We ran r²SCAN+rVV10 on CrTa₂Se₆ (C2/m, No. 12) and found that its bulk modulus B is 37 GPa.
We ran DFT (r2SCAN) on CrTi₃S₆ (R3̄, No. 148) and found that its C11 is 159 GPa, its C12 is 32.9 GPa, its C13 is 27.6 GPa, its C33 is 101 GPa, its C44 is 51.6 GPa and its C14 is -1.1 GPa.
We ran hybrid DFT (HSE06) on Y₂CoO₅ (Pnma, No. 62) and found that its computed direct gap Eg^dir is 0.43 eV.
We ran DFT (r2SCAN) on IrO3 (P6322) and found that its ε2 at 3 eV excluding the intraband (Drude) term is 8.4 and its ε2 at 5 eV excluding the intraband (Drude) term is 3.0.
We ran DFT (r2SCAN) on V6WMo (Amm2) and found that its density of states at the Fermi energy is 1.10 per eV per atom.
We ran DFT (r2SCAN) on B2 LiMg (Pm3̄m, No. 221) and found that its σ_abs/V for a small spherical nanoparticle in water at λ = 400–700 nm is 17 μm²/μm³ and its σ_abs/V for a small spherical nanoparticle in water at λ = 700–1350 nm is 5.1 μm²/μm³.
We ran r²SCAN+rVV10 on KSnP (R3m, No. 160) and found that its V/N is 29.1 Å³ per atom.
When Fr₂AgInCl₆ (Fm3̄m, No. 225) is calculated with r²SCAN+rVV10 shifted to the HSE06 gap, the long-wavelength refractive index is 1.87, the electronic dielectric constant is 3.49, the n(589 nm) is 1.92, the direct absorption edge (α = 1 μm⁻¹) is 3.14 eV, the computed E_onset − Eg is 0.75 eV and the direct absorption edge (α = 10 μm⁻¹) is 4.23 eV.
We ran r²SCAN+rVV10 on NiSe (R3̄m, No. 166) and found that its mean atoms-in-molecules (AIM) charge on Ni is 0.34 e and its mean atoms-in-molecules (AIM) charge on Se is -0.34 e.
We ran DFT (r2SCAN) on YRu₂GeP (I4mm, No. 107) and found that its n(Y 4d) per atom summed over filled states is 2.0, its occupied Y 4d band center relative to the Fermi level is -2.91 eV, its n(Ru 4d) per atom summed over filled states is 7.4, its occupied Ru 4d band center relative to the Fermi level is -2.75 eV, its n(Ge 4s) per atom summed over filled states is 1.3 and its occupied Ge 4s band center relative to the Fermi level is -9.49 eV.
We ran r²SCAN+rVV10 on Sr₈Bi₅Te (I4̄, No. 82) and found that its Sr 4d projected DOS at the Fermi level (states/eV per Sr atom) is 0.22, its Bi 6s projected DOS at the Fermi level (states/eV per Bi atom) is 0.004, its Bi 6p projected DOS at the Fermi level (states/eV per Bi atom) is 1.01, its Te 5s projected DOS at the Fermi level (states/eV per Te atom) is 0.004 and its Te 5p projected DOS at the Fermi level (states/eV per Te atom) is 0.099.
We ran r²SCAN+rVV10 on Ba4IrPt (C2/c) and found that its Ba 5d projected DOS at the Fermi level (states/eV per Ba atom) is 0.64, its Ir 5d projected DOS at the Fermi level (states/eV per Ir atom) is 0.17 and its Pt 5d projected DOS at the Fermi level (states/eV per Pt atom) is 0.054.